Calculated properties

Formula & Case & Method & Remark & C_Q (e²qQ/h) of ¹⁷O [MHz] \\
\hline
low-density amorphous InGaZnO4 (4.75 g/cm³) & O atom (bonded to 1 Ga and 2 Zn; 3.80 Å from the defect) at interstitial H (charge +1; as a hydroxyl; nearest metals In at 2.5 Å, In at 2.5 Å, Zn at 2.6 Å, In at 2.7 Å and In at 2.7 Å) & LAK on r2SCAN geometries & such values missed their lab check; a learned potential made the glass & 4.02 \\